First-principles data

Compound; Functional; Remark; Result
SrF₂(111) on a La₂O₂Se(0001) substrate; r²SCAN+rVV10; -; "work per unit area to separate the interface into two free surfaces 1.36 J/m2; smallest cross-interface atomic separation 2.45 Å; interface dipole potential 0.152 eV"
CaF₂(111) on a SrAu₂O₄(110) substrate; r²SCAN+rVV10; -; "work per unit area to separate the interface into two free surfaces 0.919 J/m2; smallest cross-interface atomic separation 2.03 Å; interface dipole potential -0.604 eV"
I41/a CaMoO4(001) on P-1 HfZrO4(001) [baddeleyite (001)]; r²SCAN+rVV10; -; "work per unit area to separate the interface into two free surfaces 2.12 J/m2; smallest cross-interface atomic separation 2.23 Å; interface dipole potential -0.342 eV"
P213 RhSi(110) on Pm-3m KTaO3(110); r²SCAN+rVV10; this method failed a lab check: work of separation; work per unit area to separate the interface into two free surfaces 1.41 J/m2
Pnma SnSe(100) on P3221 SiO2(10-10); r²SCAN+rVV10; -; "work per unit area to separate the interface into two free surfaces 0.774 J/m2; smallest cross-interface atomic separation 2.05 Å; interface dipole potential -0.956 eV"
Re(0001) in contact with Ca-ended CaSnO₃(010); r²SCAN+rVV10; this method failed a lab check: a work of adhesion's change between two substrates; "reversible work per unit area to separate the interface into two free surfaces 1.22 J/m2; work of adhesion (limited to the metal's work of cohesion) 1.22 J/m2; equilibrium wetting angle θeq 128 °"
RuGa₂(010) on a Ca₃BN₃(110) substrate; r²SCAN+rVV10; -; "work per unit area to separate the interface into two free surfaces 1.49 J/m2; smallest cross-interface atomic separation 1.94 Å; interface dipole potential 2.46 eV"
SiO₂(001) [P4₁2₁2] on an InSe(0001) [P6₃/mmc] substrate, coincidence cell 2; r²SCAN+rVV10; -; "work per unit area to separate the interface into two free surfaces 0.486 J/m2; smallest cross-interface atomic separation 2.13 Å; interface dipole potential 2.39 eV"